Simulation summary

| formula | symmetry | system | theory | remark | result |
|---|---|---|---|---|---|
| Hf2Si | No. 140 | - | HSE | not checked against measurements | ballistic conductance per area (across the (001) plane) 0.483 ×10¹⁵ S/m²; ballistic conductance per area (across the (100) plane) 0.252 ×10¹⁵ S/m²; ballistic conductance per area (across the (110) plane) 0.246 ×10¹⁵ S/m²; ballistic conductance per area (across the (101) plane) 0.423 ×10¹⁵ S/m²; ballistic conductance per area (across the (111) plane) 0.385 ×10¹⁵ S/m²; ballistic conductance per area (mean over all planes) 0.347 ×10¹⁵ S/m² |
| AgZr2 | No. 139 | geometry optimized at the r²SCAN level | r²SCAN with spin–orbit coupling | - | ballistic conductance per area (across the (001) plane) 0.450 ×10¹⁵ S/m²; ballistic conductance per area (across the (100) plane) 0.439 ×10¹⁵ S/m²; ballistic conductance per area (across the (110) plane) 0.414 ×10¹⁵ S/m²; ballistic conductance per area (across the (101) plane) 0.435 ×10¹⁵ S/m²; ballistic conductance per area (across the (111) plane) 0.420 ×10¹⁵ S/m² |
| V3CAs | Cmcm | r2SCAN structure, axes a < c < b | r²SCAN with spin–orbit coupling | - | ballistic conductance per area (across the (111) plane) 0.642 ×10¹⁵ S/m² |
| Nb2B3 | Cmcm | - | HSE | not checked against measurements | ballistic conductance per area (across the (111) plane) 0.723 ×10¹⁵ S/m²; ballistic conductance per area (mean over all planes) 0.685 ×10¹⁵ S/m² |
| Ba2NaO | No. 67 | DFT-r2SCAN optimised structure, a_0 < c_0 < b_0 | HSE | without dispersion, so weakly bound layers or chains may lie too far apart | ballistic conductance per area (across the (111) plane) 0.191 ×10¹⁵ S/m² |
| A15 BiNb3 | - | geometry optimized at the r²SCAN level | GGA-PBEsol | - | ballistic conductance per area (across the (001) plane) 0.214 ×10¹⁵ S/m²; ballistic conductance per area (across the (110) plane) 0.226 ×10¹⁵ S/m²; ballistic conductance per area (across the (111) plane) 0.235 ×10¹⁵ S/m² |
| D019 Mg0.25Cd0.75 | - | geometry optimized at the r²SCAN level | LAK | - | ballistic conductance per area (across the (0001) plane) 0.525 ×10¹⁵ S/m²; ballistic conductance per area (across the (10-10) plane) 0.518 ×10¹⁵ S/m²; ballistic conductance per area (across the (11-20) plane) 0.530 ×10¹⁵ S/m²; ballistic conductance per area (across the (10-11) plane) 0.544 ×10¹⁵ S/m² |
| NiSb3 | Im-3 | r2SCAN structure | r²SCAN with spin–orbit coupling | - | ballistic conductance per area (across the (001) plane) 0.396 ×10¹⁵ S/m²; ballistic conductance per area (across the (110) plane) 0.423 ×10¹⁵ S/m²; ballistic conductance per area (across the (111) plane) 0.431 ×10¹⁵ S/m² |
| L12 GaPt3 | - | geometry optimized at the r²SCAN level | GGA-PBEsol | the lattice has imaginary phonons at 295 K in one or more functionals | ballistic conductance per area (across the (001) plane) 0.651 ×10¹⁵ S/m²; ballistic conductance per area (across the (110) plane) 0.628 ×10¹⁵ S/m²; ballistic conductance per area (across the (111) plane) 0.647 ×10¹⁵ S/m² |
| BePd2 | No. 139 | - | TASK | not checked against measurements | ballistic conductance per area (across the (001) plane) 0.768 ×10¹⁵ S/m²; ballistic conductance per area (across the (100) plane) 0.843 ×10¹⁵ S/m²; ballistic conductance per area (across the (110) plane) 0.829 ×10¹⁵ S/m²; ballistic conductance per area (across the (101) plane) 0.820 ×10¹⁵ S/m²; ballistic conductance per area (across the (111) plane) 0.835 ×10¹⁵ S/m²; ballistic conductance per area (mean over all planes) 0.820 ×10¹⁵ S/m² |
| Ni5Sc9Ge8 | No. 71 | relaxed using the r2SCAN functional, a the shortest axis and c the longest | r²SCAN with spin–orbit coupling | - | ballistic conductance per area (across the (001) plane) 0.148 ×10¹⁵ S/m²; ballistic conductance per area (across the (100) plane) 0.420 ×10¹⁵ S/m²; ballistic conductance per area (across the (010) plane) 0.226 ×10¹⁵ S/m²; ballistic conductance per area (across the (110) plane) 0.396 ×10¹⁵ S/m²; ballistic conductance per area (across the (101) plane) 0.414 ×10¹⁵ S/m²; ballistic conductance per area (across the (011) plane) 0.221 ×10¹⁵ S/m² |
| ReBe2 | P63/mmc | r2SCAN structure | HSE | - | ballistic conductance per area (across the (0001) plane) 0.878 ×10¹⁵ S/m²; ballistic conductance per area (across the (10-10) plane) 0.716 ×10¹⁵ S/m²; ballistic conductance per area (across the (11-20) plane) 0.716 ×10¹⁵ S/m²; ballistic conductance per area (across the (10-11) plane) 0.773 ×10¹⁵ S/m² |
| Rh3Sc | No. 221 | geometry optimized at the r²SCAN level | r²SCAN | - | ballistic conductance per area (across the (001) plane) 1.03 ×10¹⁵ S/m²; ballistic conductance per area (across the (110) plane) 0.988 ×10¹⁵ S/m²; ballistic conductance per area (across the (111) plane) 0.990 ×10¹⁵ S/m² |
| C11b PdZr2 | - | geometry optimized at the r²SCAN level | r²SCAN with spin–orbit coupling | - | ballistic conductance per area (across the (001) plane) 0.547 ×10¹⁵ S/m²; ballistic conductance per area (across the (100) plane) 0.609 ×10¹⁵ S/m²; ballistic conductance per area (across the (110) plane) 0.595 ×10¹⁵ S/m²; ballistic conductance per area (across the (101) plane) 0.604 ×10¹⁵ S/m²; ballistic conductance per area (across the (111) plane) 0.594 ×10¹⁵ S/m² |
| C15 ScAl2 | - | - | r²SCAN | not checked against measurements | ballistic conductance per area (across the (001) plane) 0.529 ×10¹⁵ S/m²; ballistic conductance per area (across the (110) plane) 0.544 ×10¹⁵ S/m²; ballistic conductance per area (across the (111) plane) 0.544 ×10¹⁵ S/m²; ballistic conductance per area (mean over all planes) 0.543 ×10¹⁵ S/m² |
| L12 ScIr3 | Pm-3m | r2SCAN structure | r²SCAN with spin–orbit coupling | - | ballistic conductance per area (across the (001) plane) 1.06 ×10¹⁵ S/m²; ballistic conductance per area (across the (110) plane) 1.07 ×10¹⁵ S/m²; ballistic conductance per area (across the (111) plane) 1.07 ×10¹⁵ S/m² |
| Ir3Y2Ge5 | No. 72 | at the r2SCAN equilibrium geometry, lattice constants ordered c < a < b | r²SCAN | - | ballistic conductance per area (across the (111) plane) 0.249 ×10¹⁵ S/m² |
| Al4Zr5 | No. 193 | geometry optimized at the r²SCAN level | LAK | - | ballistic conductance per area (across the (0001) plane) 0.507 ×10¹⁵ S/m²; ballistic conductance per area (across the (10-10) plane) 0.272 ×10¹⁵ S/m²; ballistic conductance per area (across the (11-20) plane) 0.270 ×10¹⁵ S/m²; ballistic conductance per area (across the (10-11) plane) 0.461 ×10¹⁵ S/m² |
| Heusler Au2ZrIn | Fm-3m | r2SCAN structure | HSE | - | ballistic conductance per area (across the (001) plane) 0.490 ×10¹⁵ S/m²; ballistic conductance per area (across the (110) plane) 0.507 ×10¹⁵ S/m²; ballistic conductance per area (across the (111) plane) 0.544 ×10¹⁵ S/m² |
| InPdLi2 | No. 216 | - | RPBE | not checked against measurements | ballistic conductance per area (across the (001) plane) 0.810 ×10¹⁵ S/m²; ballistic conductance per area (across the (110) plane) 0.772 ×10¹⁵ S/m²; ballistic conductance per area (across the (111) plane) 0.796 ×10¹⁵ S/m²; ballistic conductance per area (mean over all planes) 0.791 ×10¹⁵ S/m² |
| Au2YSi2 | No. 139 | - | LAK | not checked against measurements | ballistic conductance per area (across the (001) plane) 0.421 ×10¹⁵ S/m²; ballistic conductance per area (across the (100) plane) 0.414 ×10¹⁵ S/m²; ballistic conductance per area (across the (110) plane) 0.406 ×10¹⁵ S/m²; ballistic conductance per area (across the (101) plane) 0.424 ×10¹⁵ S/m²; ballistic conductance per area (across the (111) plane) 0.412 ×10¹⁵ S/m²; ballistic conductance per area (mean over all planes) 0.425 ×10¹⁵ S/m² |
| TlNa | No. 194 | geometry optimized at the r²SCAN level | r²SCAN with spin–orbit coupling | its Fermi surface is small, so slight doping could change this greatly | ballistic conductance per area (across the (0001) plane) 0.0177 ×10¹⁵ S/m²; ballistic conductance per area (across the (10-10) plane) 0.0370 ×10¹⁵ S/m²; ballistic conductance per area (across the (11-20) plane) 0.0385 ×10¹⁵ S/m²; ballistic conductance per area (across the (10-11) plane) 0.0348 ×10¹⁵ S/m² |
| Pd5AgP | P4/mmm | r2SCAN structure | HSE | - | ballistic conductance per area (across the (001) plane) 0.577 ×10¹⁵ S/m²; ballistic conductance per area (across the (100) plane) 0.521 ×10¹⁵ S/m²; ballistic conductance per area (across the (110) plane) 0.563 ×10¹⁵ S/m²; ballistic conductance per area (across the (101) plane) 0.548 ×10¹⁵ S/m²; ballistic conductance per area (across the (111) plane) 0.561 ×10¹⁵ S/m² |
| YB2C2 | No. 127 | geometry optimized at the r²SCAN level | r²SCAN | - | ballistic conductance per area (across the (001) plane) 0.542 ×10¹⁵ S/m²; ballistic conductance per area (across the (100) plane) 0.497 ×10¹⁵ S/m²; ballistic conductance per area (across the (110) plane) 0.503 ×10¹⁵ S/m²; ballistic conductance per area (across the (101) plane) 0.504 ×10¹⁵ S/m²; ballistic conductance per area (across the (111) plane) 0.508 ×10¹⁵ S/m² |
| Sn2Au2Sr | No. 129 | geometry optimized at the r²SCAN level | r²SCAN | - | ballistic conductance per area (across the (001) plane) 0.350 ×10¹⁵ S/m²; ballistic conductance per area (across the (100) plane) 0.525 ×10¹⁵ S/m²; ballistic conductance per area (across the (110) plane) 0.510 ×10¹⁵ S/m²; ballistic conductance per area (across the (101) plane) 0.514 ×10¹⁵ S/m²; ballistic conductance per area (across the (111) plane) 0.505 ×10¹⁵ S/m² |
| Al3Ni5 | No. 65 | a < b setting | r²SCAN | not checked against measurements | ballistic conductance per area (across the (111) plane) 0.620 ×10¹⁵ S/m²; ballistic conductance per area (mean over all planes) 0.597 ×10¹⁵ S/m² |
| B2 TiRh | Pm-3m | - | TASK | not checked against measurements; the lattice has imaginary phonons at 295 K in one or more functionals | ballistic conductance per area (across the (001) plane) 1.37 ×10¹⁵ S/m²; ballistic conductance per area (across the (110) plane) 1.40 ×10¹⁵ S/m²; ballistic conductance per area (across the (111) plane) 1.42 ×10¹⁵ S/m²; ballistic conductance per area (mean over all planes) 1.40 ×10¹⁵ S/m² |
| InHf2C MAX phase | - | geometry optimized at the r²SCAN level | r²SCAN with spin–orbit coupling | - | ballistic conductance per area (across the (0001) plane) 0.136 ×10¹⁵ S/m²; ballistic conductance per area (across the (10-10) plane) 0.439 ×10¹⁵ S/m²; ballistic conductance per area (across the (11-20) plane) 0.417 ×10¹⁵ S/m²; ballistic conductance per area (across the (10-11) plane) 0.434 ×10¹⁵ S/m² |
| L12 ScPd3 | Pm-3m | - | HSE | not checked against measurements | ballistic conductance per area (across the (001) plane) 0.473 ×10¹⁵ S/m²; ballistic conductance per area (across the (110) plane) 0.500 ×10¹⁵ S/m²; ballistic conductance per area (across the (111) plane) 0.528 ×10¹⁵ S/m²; ballistic conductance per area (mean over all planes) 0.501 ×10¹⁵ S/m² |
| Pd3YS4 | No. 223 | geometry optimized at the r²SCAN level | HSE | - | ballistic conductance per area (across the (001) plane) 0.233 ×10¹⁵ S/m²; ballistic conductance per area (across the (110) plane) 0.260 ×10¹⁵ S/m²; ballistic conductance per area (across the (111) plane) 0.276 ×10¹⁵ S/m² |
| La5Ni6In11 | Cmmm | r2SCAN structure, axes c < a < b | HSE | - | ballistic conductance per area (across the (111) plane) 0.233 ×10¹⁵ S/m² |
| Hf5Si3 | No. 193 | geometry optimized at the r²SCAN level | HSE | - | ballistic conductance per area (across the (0001) plane) 0.360 ×10¹⁵ S/m²; ballistic conductance per area (across the (10-10) plane) 0.244 ×10¹⁵ S/m²; ballistic conductance per area (across the (11-20) plane) 0.243 ×10¹⁵ S/m²; ballistic conductance per area (across the (10-11) plane) 0.339 ×10¹⁵ S/m² |